DFT results

formula & case & theory & remark & log10 of the rate of crossing the barrier in s⁻¹ (from the gas at 1 Torr, per free site, 25 °C) & log10 of the rate of crossing the barrier in s⁻¹ (from the gas at 1 Torr, per free site, 250 °C) & log10 of the rate of crossing the barrier in s⁻¹ (from the gas at 1 Torr, per free site, 600 °C) & log10 of the rate constant of crossing the barrier in s⁻¹ (from the adsorbed state, 25 °C) & log10 of the rate constant of crossing the barrier in s⁻¹ (from the adsorbed state, 250 °C) & log10 of the rate constant of crossing the barrier in s⁻¹ (from the adsorbed state, 600 °C) \\
\hline
amorphous SiO2 surface with 4.1 OH nm⁻² & etch step (*O)SiF3 + HF(g) → *OH + SiF4(g) (HF breaking the last Si-O back bond; once the site has reacted with 2 HF), initial first coordination shell of one Si: F at 1.56, 1.57, 1.57 Å and O at 1.60 Å, in-plane cell area 1.45 nm² & transition-state theory on rev-vdW-DF2//r2SCAN+rVV10 & r2SCAN+rVV10 missed its lab check on barriers; a lower path may exist; one patch of a glass that a learned potential made; one site of one small amorphous model; the surface is metastable, as it has a lower form & -9.4 & -4.4 & -1.7 & -7.0 & 1.3 & 5.7 \\
H-Si(100) surface (2×1, 1 H on each dimer atom) & etch step (*Si)2(*SiH)CF + HF(g) → (*Si)2CHF + *SiHF (HF breaking the C-Si dimer bond; C in place of the reacting Si atom), computational cell spanning 1.18 nm² in the surface plane & transition-state theory on r2SCAN+rVV10 & this method missed its lab check on barriers & -18.8 & -9.2 & -4.1 & -14.1 & -2.6 & 3.5 \\